Ga3MoNi12 (P4/mmm, No. 123) by r²SCAN => total magnetic moment per atom 0.08 Bohr magnetons per atom
BrCe2Cl3H2 (P3m1, No. 156) by r2SCAN+rVV10 => total magnetic moment per atom 0.25 Bohr magnetons per atom
Li4ScCrO6 (C2) by r2SCAN+U => total magnetic moment per atom 0.08 Bohr magnetons per atom
KO8Ru2Sr (C2/m, No. 12) by r²SCAN => total magnetic moment per atom 0.25 Bohr magnetons per atom
F6Na2Y (P-62m, No. 189) by r²SCAN => total magnetic moment per atom 0.11 Bohr magnetons per atom
Cr5Se6Te2 (C2/m, No. 12) by r²SCAN => total magnetic moment per atom 1.08 Bohr magnetons per atom
Am2BaS5Zn (I4/mcm, No. 140) by r²SCAN => total magnetic moment per atom 1.33 Bohr magnetons per atom
Co4MnY (F-43m, No. 216) by r²SCAN => total magnetic moment per atom 1.68 Bohr magnetons per atom
Pd5VZn (P4/mmm, No. 123) by r²SCAN => total magnetic moment per atom 0.00 Bohr magnetons per atom
V2MoCr3 (Cmmm) by r²SCAN => total magnetic moment per atom 0.21 Bohr magnetons per atom
Cu3MgO4 (Pmm2, No. 25) by r2SCAN+U => total magnetic moment per atom 0.00 Bohr magnetons per atom
NiPd2V (I4/mmm, No. 139) by r²SCAN => total magnetic moment per atom 0.00 Bohr magnetons per atom
C36 Fe2Sc (P6_3/mmc, No. 194) by r²SCAN => total magnetic moment per atom 1.12 Bohr magnetons per atom
Cs3LaPu2Te6 (C2/m, No. 12) by r2SCAN+rVV10 => total magnetic moment per atom 0.00 Bohr magnetons per atom
Na2NpS6Sc2 (C2/m, No. 12) by r²SCAN => total magnetic moment per atom 0.00 Bohr magnetons per atom
Fe2Pd9In (P4/mmm) by r²SCAN => total magnetic moment per atom 0.74 Bohr magnetons per atom
Cl8H2TlU (P-1, No. 2) by r2SCAN+rVV10 => total magnetic moment per atom 0.08 Bohr magnetons per atom
AuFrTe3U (Cmcm, No. 63) by r2SCAN+rVV10 => total magnetic moment per atom 0.00 Bohr magnetons per atom
Ba2CeO6U (C2/m, No. 12) by r2SCAN+U => total magnetic moment per atom 0.00 Bohr magnetons per atom
CoFe2V2 (Cmc2_1, No. 36) by r²SCAN => total magnetic moment per atom 0.61 Bohr magnetons per atom
CrNi2 (Cmcm, No. 63) by r²SCAN => total magnetic moment per atom 0.00 Bohr magnetons per atom
Br3Pu (C2/m, No. 12) by r2SCAN+rVV10 => total magnetic moment per atom 1.25 Bohr magnetons per atom
Cu4In2TiZn (P4/mmm, No. 123) by r²SCAN => total magnetic moment per atom 0.00 Bohr magnetons per atom
Co6GeB2 (Immm) by r²SCAN => total magnetic moment per atom 0.81 Bohr magnetons per atom
CaMnO3 (R-3) by r2SCAN+U => total magnetic moment per atom 0.00 Bohr magnetons per atom
Fe7O8 (P-1, No. 2) by r2SCAN+U => total magnetic moment per atom 0.27 Bohr magnetons per atom
Ca2ZrNi9 (R-3m) by r²SCAN => total magnetic moment per atom 0.19 Bohr magnetons per atom
Mn2ScSi2 (I4/mmm, No. 139) by r²SCAN => total magnetic moment per atom 0.00 Bohr magnetons per atom
Fe4CoPtSi2 (P-4m2) by r²SCAN => total magnetic moment per atom 1.38 Bohr magnetons per atom
B2Fe2La (I4/mmm, No. 139) by r²SCAN => total magnetic moment per atom 0.00 Bohr magnetons per atom
Cl7K3U (Cm, No. 8) by r2SCAN+U => total magnetic moment per atom 0.18 Bohr magnetons per atom
LiNpSe3Tl (Cmcm, No. 63) by r2SCAN+rVV10 => total magnetic moment per atom 0.50 Bohr magnetons per atom